First-principles data

At the r²SCAN level, Bi on Ti's site in anatase TiO2 [I41/amd] (net spin 0 μB at charge +1 and 1 μB at charge 0) (remark: one charge is never the lowest (negative U); the carrier changes its orbital on the way; the host also self-traps holes; such barriers missed their lab check, and real ones can be far lower) shows a ΔEb for hole capture, q = 0 (classical, from potential energy curves along the configuration coordinate) of 0.50 eV and a Marcus barrier for valence-band hole capture by the 0 charge state of 0.50 eV.
According to DD-r2SCAN, iron on the gallium site complexed with an interstitial fluorine atom (Fe_Ga–Fᵢ) in GaN (N↑ − N↓ equivalent to 4 μB at q = 0 and 5 μB at q = -1) (remark: the same atoms are lower as another defect; from an extrapolated curve; such barriers missed their lab check, and real ones can be far lower) has a ΔEb for hole capture, q = -1 (classical, from potential energy curves along the configuration coordinate) of 0.14 eV.
According to r²SCAN, tantalum on the cadmium site (Ta_Cd) in CdTe (N↑ − N↓ equivalent to 1 μB at q = +2 and 2 μB at q = +1) (remark: such barriers missed their lab check, and real ones can be far lower) has a classical electron capture barrier at charge +2 from the configuration coordinate diagram of 0.46 eV, an activation barrier for capture of an electron at charge +2, Marcus model of 0.51 eV, a ΔEb for hole capture, q = +1 (classical, from potential energy curves along the configuration coordinate) of 0.01 eV and a Marcus barrier for valence-band hole capture by the +1 charge state of 0.01 eV.
At the HISS level, tellurium on the oxygen site (Te_O) in ZnO (N↑ − N↓ equivalent to 1 μB at q = +1 and 0 μB at q = 0) (remark: from an extrapolated curve; such barriers missed their lab check, and real ones can be far lower) shows a ΔEb for hole capture, q = 0 (classical, from potential energy curves along the configuration coordinate) of 0.16 eV.
According to DD-r2SCAN, cadmium on the tin site (Cd_Sn) in rutile SnO₂ [P4₂/mnm] (net magnetization 3 μB (q = +1), 2 μB (q = 0), metastable geometry for q = 0) (remark: from an extrapolated curve; such barriers missed their lab check, and real ones can be far lower) has a classical electron capture barrier at charge +1 from the configuration coordinate diagram of 1.65 eV.
According to HSE, a gallium-on-arsenic antisite (Ga_As) in GaAs (N↑ − N↓ equivalent to 1 μB at q = -1 and 0 μB at q = -2) (remark: from an extrapolated curve; such barriers missed their lab check, and real ones can be far lower) has a ΔEb for hole capture, q = -2 (classical, from potential energy curves along the configuration coordinate) of 0.59 eV.
At the r²SCAN level, cobalt on the yttrium site (Co_Y) in bixbyite Y₂O₃ (on Y bonded to 6 O at 2.28 Å on average, magnetization 3 μB per cell at charge -1 and 2 μB per cell at charge -2, not the lowest-energy form at charge -1) (remark: a real capture probably passes through an excited state; one vibration describes it poorly; the carrier changes its orbital on the way; the host also self-traps holes; from an extrapolated curve; such barriers missed their lab check, and real ones can be far lower) shows a ΔEb for hole capture, q = -2 (classical, from potential energy curves along the configuration coordinate) of 1.87 eV and a Marcus barrier for valence-band hole capture by the -2 charge state of 1.08 eV.
According to HSE, Li on Zn's site next to interstitial F in InGaZnO4 [P2/m] (with its cations ordered, net spin 2 μB at charge 0 and 1 μB at charge -1) (remark: the same atoms are lower as another defect; the carrier changes its orbital on the way; from an extrapolated curve; such barriers missed their lab check, and real ones can be far lower) has a classical electron capture barrier at charge 0 from the configuration coordinate diagram of 0.05 eV, an activation barrier for capture of an electron at charge 0, Marcus model of 0.12 eV, a ΔEb for hole capture, q = -1 (classical, from potential energy curves along the configuration coordinate) of 0.01 eV and a Marcus barrier for valence-band hole capture by the -1 charge state of 0.02 eV.
According to DD-r2SCAN, nitrogen on the oxygen site (N_O) in ferroelectric orthorhombic HfO₂ (4-fold Hf-coordinated O site, mean distance 2.18 Å, total magnetic moment 0 μB for q = +7 and 1 μB for q = +6) (remark: it has rearranged away from the named sites; a lower electronic state was found; one charge is never the lowest (negative U); an unsure charge correction; the carrier changes its orbital on the way; one vibration describes it poorly; a lower structure may be missing; from an extrapolated curve; such barriers missed their lab check, and real ones can be far lower) has a classical electron capture barrier at charge +7 from the configuration coordinate diagram of 0.01 eV.
At the r²SCAN level, arsenic on the oxygen site (As_O) in monoclinic ZrO₂ [P2₁/c] (on O bonded to 4 Zr at 2.21 Å on average, magnetization 0 μB per cell at charge +5 and 1 μB per cell at charge +4, not the lowest-energy form at charge +5) (remark: it has rearranged away from the named sites; one charge is never the lowest (negative U); an unsure charge correction; the carrier changes its orbital on the way; the host also self-traps holes; such barriers missed their lab check, and real ones can be far lower) shows a ΔEb for hole capture, q = +4 (classical, from potential energy curves along the configuration coordinate) of 0.07 eV and a Marcus barrier for valence-band hole capture by the +4 charge state of 0.11 eV.
According to DD-r2SCAN, osmium on the aluminum site (Os_Al) in AlN (N↑ − N↓ equivalent to 2 μB at q = -1 and 3 μB at q = -2) (remark: a lower electronic state was found; the carrier changes its orbital on the way; such barriers missed their lab check, and real ones can be far lower) has a classical electron capture barrier at charge -1 from the configuration coordinate diagram of 0.03 eV and an activation barrier for capture of an electron at charge -1, Marcus model of 0.06 eV.
According to HISS, silver on the titanium site (Ag_Ti) in tetragonal SrTiO₃ [I4/mcm] (N↑ − N↓ equivalent to 1 μB at q = 0 and 2 μB at q = -1) (remark: one charge is never the lowest (negative U); the carrier changes its orbital on the way; depends on the cell's size; may include a distortion of the host itself; such barriers missed their lab check, and real ones can be far lower) has a classical electron capture barrier at charge 0 from the configuration coordinate diagram of 0.47 eV, an activation barrier for capture of an electron at charge 0, Marcus model of 0.61 eV and a Marcus barrier for valence-band hole capture by the -1 charge state of 0.00 eV.
According to HSE, silicon on a lattice site complexed with the vacancy (Si_C–V_C) in diamond (C) (N↑ − N↓ equivalent to 1 μB at q = +1 and 2 μB at q = 0) (remark: from an extrapolated curve; such barriers missed their lab check, and real ones can be far lower) has a ΔEb for hole capture, q = 0 (classical, from potential energy curves along the configuration coordinate) of 0.00 eV.
At the r²SCAN level, calcium on the gallium site complexed with a gallium vacancy (Ca_Ga–V_Ga) in monoclinic Ga₂O₃ (Ga sites with 4 O ligands, mean bond length 1.84 Å, and 6 O ligands, mean bond length 2.00 Å, net spin moment 0 μB when the charge is -2 and 1 μB when it is -3, metastable geometry at charge -2) (remark: one charge is never the lowest (negative U); may be a broken-symmetry spin state; the pair isn't bound at some charges; an unsure charge correction; the carrier's state changes on the way, so the curve is extrapolated; from an extrapolated curve; such barriers missed their lab check, and real ones can be far lower) shows a classical electron capture barrier at charge -2 from the configuration coordinate diagram of 0.46 eV and an activation barrier for capture of an electron at charge -2, Marcus model of 0.65 eV.
At the r²SCAN level, sulfur on the oxygen site complexed with zirconium on the silicon site (S_O–Zr_Si) in alpha-quartz SiO₂ (N↑ − N↓ equivalent to 1 μB at q = -1 and 0 μB at q = -2) (remark: it has rearranged away from the named sites; one vibration describes it poorly; such barriers missed their lab check, and real ones can be far lower) shows a classical electron capture barrier at charge -1 from the configuration coordinate diagram of 0.58 eV.
At the HISS level, an oxygen vacancy complexed with an oxygen vacancy (V_O–V_O) in HfZrO₄ [Pc] (Hf2Zr1-coordinated O site (⟨d⟩ 2.11 Å) and Hf2Zr2-coordinated O site (⟨d⟩ 2.19 Å), net magnetization 1 μB at charge -1, 0 μB at charge -2, charge -1 in a metastable form) (remark: one charge is never the lowest (negative U); such barriers missed their lab check, and real ones can be far lower) shows a classical electron capture barrier at charge -1 from the configuration coordinate diagram of 0.00 eV and an activation barrier for capture of an electron at charge -1, Marcus model of 0.00 eV.
At the DD-r2SCAN level, a gallium vacancy (V_Ga) in GaP (N↑ − N↓ equivalent to 1 μB at q = -2 and 0 μB at q = -3) (remark: from an extrapolated curve; such barriers missed their lab check, and real ones can be far lower) shows a classical electron capture barrier at charge -2 from the configuration coordinate diagram of 0.61 eV and a ΔEb for hole capture, q = -3 (classical, from potential energy curves along the configuration coordinate) of 1.88 eV.
At the DD-r2SCAN level, a nitrogen-on-boron antisite (N_B) in h-BN [P6₃/mmc] (N↑ − N↓ equivalent to 1 μB at q = +1 and 0 μB at q = 0) (remark: such barriers missed their lab check, and real ones can be far lower) shows a ΔEb for hole capture, q = 0 (classical, from potential energy curves along the configuration coordinate) of 0.81 eV and a Marcus barrier for valence-band hole capture by the 0 charge state of 0.60 eV.
According to DD-r2SCAN, carbon on the silicon site complexed with a germanium vacancy (C_Si–V_Ge) in zinc blende SiGe [F-43m] (alloy with ordered site occupancy, spin-only moment 1 μ_B at charge state -1, 0 μ_B at charge state -2) (remark: the same atoms are lower as another defect; such barriers missed their lab check, and real ones can be far lower) has a classical electron capture barrier at charge -1 from the configuration coordinate diagram of 0.02 eV, an activation barrier for capture of an electron at charge -1, Marcus model of 0.01 eV and a Marcus barrier for valence-band hole capture by the -2 charge state of 0.88 eV.
At the DD-r2SCAN level, phosphorus on the sulfur site (P_S) in zinc blende ZnS (N↑ − N↓ equivalent to 0 μB at q = +1 and 1 μB at q = 0) (remark: a lower electronic state was found; one vibration describes it poorly; such barriers missed their lab check, and real ones can be far lower) shows a ΔEb for hole capture, q = 0 (classical, from potential energy curves along the configuration coordinate) of 0.07 eV.
According to r²SCAN, iridium on a lattice site (Ir_Si) in Si (N↑ − N↓ equivalent to 1 μB at q = 0 and 0 μB at q = -1) (remark: one charge would lose its carrier to a band; such barriers missed their lab check, and real ones can be far lower) has a classical electron capture barrier at charge 0 from the configuration coordinate diagram of 0.03 eV, an activation barrier for capture of an electron at charge 0, Marcus model of 0.03 eV and a Marcus barrier for valence-band hole capture by the -1 charge state of 0.88 eV.
According to HISS, bismuth on the boron site (Bi_B) in cubic BAs [F-43m] (N↑ − N↓ equivalent to 0 μB at q = +2 and 1 μB at q = +1) (remark: such barriers missed their lab check, and real ones can be far lower) has a ΔEb for hole capture, q = +1 (classical, from potential energy curves along the configuration coordinate) of 1.90 eV and a Marcus barrier for valence-band hole capture by the +1 charge state of 1.83 eV.
According to DD-r2SCAN, an oxygen vacancy (V_O) in bromellite (BeO) (N↑ − N↓ equivalent to 1 μB at q = -1 and 0 μB at q = -2) (remark: one charge is never the lowest (negative U); a lower electronic state was found; such barriers missed their lab check, and real ones can be far lower) has a classical electron capture barrier at charge -1 from the configuration coordinate diagram of 0.01 eV and an activation barrier for capture of an electron at charge -1, Marcus model of 0.00 eV.
At the HISS level, lead on the aluminum site (Pb_Al) in alpha-Al₂O₃ [R-3c] (N↑ − N↓ equivalent to 1 μB at q = 0 and 0 μB at q = -1) (remark: such barriers missed their lab check, and real ones can be far lower) shows a classical electron capture barrier at charge 0 from the configuration coordinate diagram of 1.47 eV, an activation barrier for capture of an electron at charge 0, Marcus model of 1.67 eV and a Marcus barrier for valence-band hole capture by the -1 charge state of 2.15 eV.